Computed values

[r2SCAN+rVV10] otherwise H-passivated Si(001)-2×1 surface, reaction Ga(CH3)3(g) → Ga(CH3)2* + CH3* (dissociative adsorption; Ga(CH3)2 goes to the Ge atom and CH3 to the Si atom) at neighbouring atoms of two dimers in one row (bare Si and bare Ge), 2.36 nm² surface cell: length of the newly formed Ga-Ge bond in the product = 2.44 Å, length of the newly formed C-Si bond in the product = 1.89 Å